formula & symmetry & case & theory & remark & result \\
\hline
D019 Fe3Ge & P63/mmc & Ni substituting for Fe, 16.7% Ni & DFT (r2SCAN) & - & lattice constant a 5.147 Å; lattice constant c 4.188 Å; mean distance from the doped site to its 12 nearest neighbours 2.577 Å; change in volume per atom -1.407 % \\
Ti$_{2}$Cu$_{3}$Al(1 0 0) surface & Cmmm, orthorhombic & 4.1 Å thick & DFT (PBEsol) & - & work function 4.44 eV \\
AgGaP2S6 & C2 & sheet, 2 layers & DFT (r2SCAN) & - & mean electron mass 0.43 m_e \\
Ca$_{2}$In$_{2}$S$_{5}$ & P$\bar{3}$m1, trigonal & free-standing 2D crystal, 1 monolayer & HSE06+D3 & - & electron affinity 4.31 eV \\
In$_{4}$AlAs$_{3}$Sb$_{2}$(0 1 0) surface & Cm, monoclinic & 4.4 Å thick & DFT-LDA & doubtful: it includes the strain energy of another functional's geometry & surface energy 0.55 J/m2 \\
Ba$_{3}$SrFe$_{2}$O$_{9}$ & P$\bar{3}$m1, trigonal & neutral Fe vacancy, 45-atom supercell & DFT (r2SCAN) & not the ground state & calculated widest gap near the Fermi level 0.923 eV \\
NpCuPO & P4/nmm, tetragonal & - & PBEsol+U+D3(BJ) & - & net moment 0.83 μB/atom \\
SrMoF$_{6}$(1 1 0) surface & I4/m, tetragonal & 4.3 Å thick & DFT (PBEsol) & - & mean distance to the nearest neighbour 2.004 Å; distance between the film's outermost nuclei 3.757 Å; shortest distance between two atoms 1.888 Å \\